DFT results

formula  symmetry  case  functional  remark  result
aqueous [Cu(C2H7NO)2]⁺  -  linear, singlet, ligand bound by 2 amine N, protonated at alcohol O ×2; ligand, in any protonation state: ethanolamine  B3LYP-D4/C-PCM with no outer waters  -  O-H bond length of the most positive H 0.969 Å; zero-point energy 530.6 kJ/mol; coordination number of Cu 2
the aqueous oxidation of the Si-Si bond of SiH2(SiH3)-SiH3 (a cluster model of silicon) by H2O2 with H3O⁺  -  3 further explicit waters, etchant at 1 mol/L, its parts already together, one-step oxidation  ωB97M-V/SMD//B3LYP-D4  this method missed its lab check  electronic energy of the reactant complex relative to the separated reactants -20.2 kJ/mol; electronic energy of the product complex relative to the separated reactants -527.5 kJ/mol
(101)-oriented alpha-cristobalite SiO<sub>2</sub> with 4.9 Q3 Si-OH surface sites per nm²  -  band of the torsion of OH bonded to Si (2 modes per cell) at the reacting site after the step O-SiH2I* + H2O → O-SiH2(OH)* + HI (earlier: SiH2I2 binds at O-H and loses I as HI), 1.6 nm² cell  r2SCAN+rVV10  not checked against measurements; the product may have lower forms; less sure, as it couples to atoms that were held  infrared intensity (per cell, field normal to the surface) 47 km/mol
gas-phase reaction TeHPh → TeH + Ph  -  -  PBE0-D3(BJ)  not checked against measurements; spin-orbit coupling is treated only roughly  bond dissociation enthalpy at 298 K 258.7 kJ/mol; reaction entropy at 298 K and 1 bar 143 J/(mol K)
TiSi<sub>2</sub>(001) (Strukturbericht C54, clean surface)  -  C atom (in C2H6NSn; bonded to 3 H and N) of reacted Sn(NMe2)4 (split into C2H6NSn (on Si and Ti), 2 × C2H6N (on Ti) and C2H6N (on Si)), coverage 0.64 per nm²  RPBE ΔSCF on r2SCAN+rVV10 geometries  its lab check passed, but had no case like this; the thin slab distorts; the surface is metastable, as it has a lower form; other products may be lower; the hole is probably overscreened in this small cell; a charge-transfer final state, so the main line may lie higher  core-level C 1s binding energy (from the Fermi level, calibrated to one measured line) 285.99 eV
hydroxylated monoclinic ZrO2(-111), with 4.5 bridging OH per nm²  -  reaction O-H* + O-Zr(NEtMe)3* → (O)2Zr(NEtMe)2* + HNEtMe (later ligand exchange; following O-H* + Zr(NEtMe)4 → O-Zr(NEtMe)3* + HNEtMe; the grafted Zr is bonded to two O of the surface), 1.33 nm² cell  transition-state theory on ωB97M-V//r2SCAN+rVV10  r2SCAN+rVV10 missed its lab check on barriers; the products lie above the transition state  log10 of the rate constant of crossing the barrier in s⁻¹ (100 °C) -3.5; log10 of the rate constant of crossing the barrier in s⁻¹ (200 °C) 0.0; log10 of the rate constant of crossing the barrier in s⁻¹ (300 °C) 2.4; log10 of the rate constant of crossing the barrier in s⁻¹ (400 °C) 4.0
tetragonal Nb<sub>4</sub>N<sub>3</sub>  -  r2SCAN structure  GGA-PBEsol  -  product ρλ of resistivity and mean free path (constant mean free path, along a) 9.48 ×10⁻¹⁶ Ω m²; product ρλ of resistivity and mean free path (constant mean free path, along c) 12.5 ×10⁻¹⁶ Ω m²; product ρλ of resistivity and mean free path (constant mean free path, from the conductivity's mean over directions) 10.3 ×10⁻¹⁶ Ω m²
HfO<sub>2</sub> in the tetragonal P42/nmc phase with 6.25% cerium substitution on the cation sublattice  -  clamped to the polar phase's (111) plane at -1% biaxial strain, in its own lowest orientation, one quasi-random Hf30Ce2O64 cell  r2SCAN+rVV10  not checked against measurements; the tetragonal cell is distorted, and is tetragonal only on average  shortest edge of the pseudocubic cell 5.148 Å; middle edge of the pseudocubic cell 5.154 Å; longest edge of the pseudocubic cell 5.253 Å
an antiparallel bilayer of CdI2-type ZnCl2 on H-MoTe2 in AbA BaC stacking  -  sites lettered from the bottom, anions in capitals, strained to a common lattice  HSE06 on r2SCAN+rVV10 geometries  not checked against measurements  valence band maximum relative to the vacuum above (at K) -5.086 eV; share of the valence band maximum on layer 1 from the bottom 100 %; share of the valence band maximum on layer 2 from the bottom 0.00 %; conduction band minimum relative to the vacuum above (at K) -3.551 eV; share of the conduction band minimum on layer 1 from the bottom 100 %; share of the conduction band minimum on layer 2 from the bottom 0.00 %
F⁻-assisted hydrolysis of the Si–Ge bond in Si(GeH<sub>3</sub>)(OH)<sub>2</sub>-GeH<sub>3</sub> (SiGe cluster model) in aqueous solution  -  3 further explicit waters, etchant at 1 mol/L, direct path with no adduct  ωB97M-V/C-PCM//B3LYP-D4  this method missed its lab check  Gibbs energy of the reactant complex relative to the separated reactants (25 °C) 10.1 kJ/mol; Gibbs energy of the first transition state relative to the separated reactants (Si-O forms, Si-Ge breaks and H transfer, 25 °C) 50.8 kJ/mol; Gibbs energy of the intermediate relative to the separated reactants (with the bond broken and a new group on the center, 25 °C) 21.5 kJ/mol; Gibbs energy of the second transition state relative to the separated reactants (H transfer, 25 °C) 22.7 kJ/mol; Gibbs energy of the product complex relative to the separated reactants (25 °C) -92.0 kJ/mol
gas-phase SO<sub>2</sub>Br fragmenting into SO<sub>2</sub> and atomic bromine  -  -  PBE0-D3(BJ)//ωB97X-D3(BJ)  not checked against measurements  bond dissociation energy at 0 K 0.32 eV
the reaction AlH3Cl* → AlH3* + Cl* on Ir(111)  -  -  harmonic transition-state theory on optB88-vdW//rev-vdW-DF2  the same calculation in rev-vdW-DF2 missed its lab check on barriers; a bond is so stretched that an adsorbate may be little more than its pieces; the barrier may be far too high, as the path may not begin at the reactant's lowest pose  log10 of the forward rate constant in s⁻¹ (200 °C) -0.7; log10 of the forward rate constant in s⁻¹ (300 °C) 1.6; log10 of the forward rate constant in s⁻¹ (400 °C) 3.2; log10 of the backward rate constant in s⁻¹ (300 °C, per site at unit coverages) 10.9
gaseous Fe(CO)5⁻  -  doublet, anion of: pentacarbonyliron  ωB97X-D3(BJ)  -  zero-point energy 1.082 eV
the gas-phase ion-pair formation e⁻ + SiH2(vinyl) → SiH2⁻ + C2H3⁺ + e⁻  -  -  r2SCAN-D4//ωB97X-D3(BJ)  not checked against measurements  thermochemical threshold energy at 0 K 10.75 eV
bare RuAl (110) substrate  -  C atom (in C11H22HfN3; bonded to 2 C and Hf, and to Al and Ru of the surface) of reacted HfCp(NMe2)3 (split into C11H22HfN3 (on Al and Ru) and H (on Ru)), coverage 1.00 per nm²  RPBE ΔSCF on r2SCAN+rVV10 geometries  its lab check passed, but had no case like this; other products may be lower  core-level C 1s binding energy (from the Fermi level, calibrated to one measured line) 283.78 eV
amorphous indium gallium zinc oxide with an atomic ratio of In:Ga:Zn = 2:3:1  -  Ga atom (bonded to 5 O; 3.50 Å from the defect) (the higher in shift of 2 such) at an O vacancy (charge 0; the missing O was bonded to 1 In and 2 Ga; nearest metals Ga at 1.5 Å, Ga at 1.5 Å, In at 2.3 Å, Ga at 2.7 Å and Ga at 3.5 Å)  r²SCAN  not checked against measurements; a learned potential made the glass; with the core hole its sign may differ  initial-state Ga 1s binding-energy shift (relative to its element's mean in the defect-free film) 0.05 eV; initial-state Ga 1s binding-energy shift (relative to the same atom without the defect) -0.07 eV
In-doped polar orthorhombic HfO<sub>2</sub> (Pca2₁) with In on 6.25% of cation sites and charge-compensating vacancies on 1.56% of O sites  -  (001) film at +2% biaxial strain, one quasi-random Hf30In2O63 cell  HSE06 on r2SCAN+rVV10 geometries  not checked against measurements  calculated band gap (counting any defect levels) 5.03 eV
reaction cyclo[CH2CH2CHCHCH]* → CpH* + H* on Si-terminated PtSi(011) (axes b < a < c)  -  -  rev-vdW-DF2  this method missed its lab check  activation barrier from the adsorbed reactant 0.98 eV
amorphous indium zinc oxide with an atomic In:Zn ratio of 1:1  -  In atom (neighbours O at 2.07, 2.14, 2.18 and 2.25 Å; H at 1.83 Å; nearest metal Zn at 2.98 Å; 1.83 Å from the defect) at an O vacancy holding two H (charge +1; as two H on metals; the missing O was bonded to 2 In and 1 Zn; nearest metals Zn at 1.8 Å, In at 2.1 Å, In at 2.2 Å, In at 3.2 Å and In at 3.4 Å)  r²SCAN  a learned potential made the glass; the structure isn't a minimum in HSE06; this method's Ga and In couplings were 30 to 70% too small in two measured radicals; the isotropic part lacks core polarization; this form is never the stable one in HSE06  isotropic ¹¹⁵In hyperfine coupling 35.7 MHz; principal ¹¹⁵In hyperfine value (smallest in size) 29.5 MHz; principal ¹¹⁵In hyperfine value (middle in size) 30.8 MHz; principal ¹¹⁵In hyperfine value (largest in size) 46.9 MHz
rhombohedral YOF  -  C dopant on an Y site, with the pure elements as reservoirs  HSE  a hybrid suits this metal reservoir poorly; not checked against measurements  formation energy with Fermi level in mid gap 8.51 eV; most stable charge with Fermi level in mid gap 1 e; formation energy with Fermi level at valence band top (charge +1) 5.20 eV; formation energy with Fermi level at valence band top (charge -1) 14.41 eV; formation energy with Fermi level at valence band top (charge -3) 25.07 eV
adsorbed CH<sub>3</sub>N(CH)CCHN(CH<sub>2</sub>)CH<sub>2</sub> on the Ni-terminated (100) surface of δ-Ni<sub>2</sub>Si (axis convention b < a < c)  -  -  rev-vdW-DF2  -  net Bader charge on the adsorbate -0.65 e; work function change on adsorption (one adsorbate per 1.05 nm²) -1.20 eV; highest harmonic wavenumber of the adsorbate 3058 cm-1
interstitial H in amorphous In-Sn-Zn oxide (In:Sn:Zn = 3:1:2)  -  charge +1, as a hydroxyl whose O is bonded to In at 2.16 Å, Zn at 2.17 Å, In at 2.41 Å, with the next O 1.73 Å from H  r²SCAN  a learned potential made the glass; this method's wavenumbers just missed their lab check  harmonic O-H stretch wavenumber 3312 cm-1; O-H bond length 0.983 Å; Bader charge of H 0.60 e
tetragonal BaCu<sub>2</sub>Sb<sub>2</sub>  P4/nmm  r2SCAN structure  HSE  -  product ρλ of resistivity and mean free path (constant mean free path, along a) 14.8 ×10⁻¹⁶ Ω m²; product ρλ of resistivity and mean free path (constant mean free path, along c) 64.6 ×10⁻¹⁶ Ω m²; product ρλ of resistivity and mean free path (constant mean free path, from the conductivity's mean over directions) 19.9 ×10⁻¹⁶ Ω m²
transfer of one hydrogen atom from adsorbed Mo(NH<sub>3</sub>)(OH) to the Mo/N-terminated β-Mo<sub>2</sub>N(001) surface to leave adsorbed MoO(NH<sub>3</sub>)  -  -  RPBE//rev-vdW-DF2  this method puts whole depositions too far uphill  reaction energy (each species adsorbed separately) -0.64 eV
beta-Si<sub>3</sub>N<sub>4</sub>  -  Cr dopant on a Si site, in its lowest form at each charge  HSE  the supercell may bias an open shell's anisotropy; not checked against measurements  transition level above the valence band top at a hydrostatic volume change of -1.5% (-1/-2) 4.273 eV; transition level above the valence band top at a hydrostatic volume change of +1.5% (-1/-2) 4.089 eV; transition level above the valence band top at -2% biaxial strain in the (001) plane (-1/-2) 4.467 eV; transition level above the valence band top at +2% biaxial strain in the (001) plane (-1/-2) 3.871 eV; transition level above the valence band top at -1% strain under uniaxial stress along [100] in the most favourable orientation (-1/-2) 4.177 eV; transition level above the valence band top at +1% strain under uniaxial stress along [100] in the most favourable orientation (-1/-2) 4.120 eV
β-Ga2O3  C2/m  Sn migration by the interstitial mechanism, path: the lowest for long-range travel along one line, charge +2  HSE  not checked against measurements  migration barrier 1.11 eV
gaseous Ga(SH)  -  name: (sulfanyl)gallium  ωB97M-V//ωB97X-D3(BJ)  -  S 3p share of the orbital emptied by vertical ionization 50 %; Ga 4s share of the orbital emptied by vertical ionization 30 %; Ga 4p share of the orbital emptied by vertical ionization 15 %; share of the orbital emptied by vertical ionization that lies outside the free atoms' occupied shells 4 %; root-mean-square radius of the orbital emptied by vertical ionization 2.0 Å
a-InGaZnO<sub>4</sub> (low density, 5.24 g/cc)  -  Ga atom (with a share of the trapped electrons; neighbours O at 1.87, 1.91 and 1.98 Å; nearest metal In at 2.70 Å; 1.52 Å from the defect) at an O vacancy (charge 0; the missing O was bonded to 1 In, 1 Ga and 1 Zn; nearest metals Ga at 1.5 Å, In at 1.9 Å, Zn at 3.0 Å, Zn at 3.4 Å and Zn at 3.7 Å)  HSE06 on r2SCAN geometries  such values missed their lab check; a learned potential made the glass  quadrupole coupling C_Q of ⁷¹Ga -27.5 MHz; field-gradient asymmetry η 0.56
Sb-substituted NbSi<sub>2</sub>(10-12) (Si-terminated, one Si → Sb, site depth 0.4 Å)  -  -  rev-vdW-DF2  -  height of Sb above the clean surface's top atoms 0.09 Å; displacement of Sb from the lattice site 0.48 Å; distance from Sb to the nearest Si 2.80 Å; distance from Sb to the nearest Nb 2.90 Å; Bader charge of Sb -0.29 e; largest displacement of a host atom 0.04 Å
2-atom Rh cluster on chlorinated monoclinic HfO2(-111), with 2.3 terminal Cl and 6.9 bridging Cl per nm²  -  lowest form found, including any reaction with the surface  r2SCAN+rVV10  this method missed its lab check; an atom lies within the surface; it reacts with the surface, and a lower structure may well be missing  energy per atom relative to the bulk metal 2.03 eV; binding energy per atom against free atoms (positive if bound) 3.75 eV
clean (0001) facet of α-phase Al<sub>2</sub>O<sub>3</sub>  -  reaction H2 → H* + H* (dissociative adsorption), 1.37 nm² cell  rev-vdW-DF2//r2SCAN+rVV10  r2SCAN+rVV10 missed its lab check on barriers  activation barrier (from the adsorbed state) 0.71 eV; transition-state energy (relative to the separated reactants) 0.53 eV; reverse barrier 0.96 eV
L12 ZrRh<sub>3</sub>  Pm-3m  -  r²SCAN  not checked against measurements  ballistic conductance per area (across the (001) plane) 0.988 ×10¹⁵ S/m²; ballistic conductance per area (across the (110) plane) 1.01 ×10¹⁵ S/m²; ballistic conductance per area (across the (111) plane) 1.05 ×10¹⁵ S/m²; ballistic conductance per area (mean over all planes) 1.02 ×10¹⁵ S/m²